DFT results

V$_6$CrOs$_3$Ru$_2$ (Immm) was studied in PBEsol, where its DOS within ~0.4 eV of E$_F$ equals 1.073 states/eV per atom, its Voigt–Reuss–Hill shear modulus equals 124.7 GPa, its VRH-averaged elastic modulus E equals 327.5 GPa, its largest normal-mode wavenumber at the simulation cell's Brillouin-zone center equals 305.2 cm-1, its alloy formation enthalpy from the Immm parent compounds V$_6$CrRu$_5$ and V$_6$CrOs$_5$ equals -11.29 meV per atom and its isotropic Poisson ratio (VRH) equals 0.313.

CdHg$_2$Se$_3$ (Cc) was studied in BEEF-vdW, where its calculated highest occupied to lowest unoccupied eigenvalue gap equals 0.000 eV.